| Formula | Symmetry | Method | Theoretical band gap [eV] | experimental value |
|---|---|---|---|---|
| Ba1 Ge1 O6 Te1 | No. 188 | DFT-HSE06 | 5.0 | - |
| Ge1 Pb1 S2 | No. 26 | DFT-HSE06 | 1.5 | - |
| Cd1 Mg1 O4 Zn2 | No. 7 | DFT-HSE06 | 2.6 | - |
| Hg2ZnS3 | Cmc21 | DFT-HSE06 | 1.3 | - |
| La2 Te1 | No. 139 | DFT-r2SCAN | 0.0 | - |
| Ga1 Sn1 Ti4 | No. 187 | DFT-PBEsol | 0.0 | - |
| InAlS2 | P3m1 | vdW-DF-cx | 1.0 | - |
| Be1 Se4 Zn3 | No. 121 | an optimally tuned hybrid with spin-orbit coupling | 3.5 | - |
| As1 Cu1 Mg1 | No. 216 | DFT-r2SCAN | 0.0 | - |
| alpha-bismuth oxide | - | an optimally tuned hybrid with spin-orbit coupling | 3.2 | band gap = 2.85 eV (α, monoclinic) |
| Sc4 Se3 Tl1 | No. 194 | DFT-r2SCAN | 0.0 | - |
| Ca1 F8 In2 | No. 12 | DFT-HSE06 | 6.7 | - |
| Ag5 S6 Sc1 Sr2 | No. 12 | DFT-r2SCAN | 1.4 | - |
| Cu2BeSiS4 | I-4 | DFT-HSE06 | 3.0 | - |
| Ga4Se3S | P63mc | DD-r2SCANH with spin-orbit coupling | 2.3 | - |
| As4 Cd1 Mg1 Sn2 | No. 82 | DFT-HSE06 | 0.8 | - |